Calculated properties

Compound; Space group; System; Functional; Remark; Ce site-projected magnetic moment inside the PAW augmentation sphere, defect charge -2 [Bohr magnetons]
beta-Si3N4; P63/m; substitutional Ce on the Si site (Ce_{Si}); r²SCAN; the spin is unsure; 1.40